Computed values

formula, case, theory, remark, "ΔE_seg for the lowest-energy segregation site, bulk MoSi₂ substitutional reference (negative = attractive) [eV]"
Al on Mo sites at the (211) twin boundary in C11b MoSi₂, one impurity atom per 0.85 nm², PBEsol, not checked against measurements, -1.59